reaction Ni(EtCp)2* → Ni(cyclo[C(CHCH3)CHCHCHCH])(EtCp)* + H* on Ni/Si-terminated NiSi(111) precovered with 1.3 (EtCp) per nm², 1.54 nm² of surface per periodic cell by rev-vdW-DF2 (remark: this method puts whole depositions too far uphill) -> ΔE of reaction with adsorbates at infinite separation -0.99 eV
Ga-site vacancy close to the Al<sub>2</sub>O<sub>3</sub>/In<sub>0.5</sub>Ga<sub>0.5</sub>As(001) interface (As-terminated substrate), 2.4 Å toward the In<sub>0.5</sub>Ga<sub>0.5</sub>As interior from interface 2, at the lower, As-terminated (001) face of In<sub>0.5</sub>Ga<sub>0.5</sub>As against Al<sub>2</sub>O<sub>3</sub>, 4 As neighbour shell by HISS (remark: one site in one model; one charge is only metastable; the defect moves or rebonds away from this site; not converged with the cell's size; the same calculation in HSE06 missed its lab check) -> trap energy E<sub>T</sub> − E<sub>V</sub> for the +2/+1 transition, with respect to the In<sub>0.5</sub>Ga<sub>0.5</sub>As valence band -0.45 eV, trap energy E<sub>T</sub> − E<sub>V</sub> for the +1/-1 transition, with respect to the In<sub>0.5</sub>Ga<sub>0.5</sub>As valence band 1.04 eV, trap energy E<sub>T</sub> − E<sub>V</sub> for the -1/-2 transition, with respect to the In<sub>0.5</sub>Ga<sub>0.5</sub>As valence band 1.49 eV, trap energy E<sub>T</sub> − E<sub>V</sub> for the -1/-3 transition, with respect to the In<sub>0.5</sub>Ga<sub>0.5</sub>As valence band 1.24 eV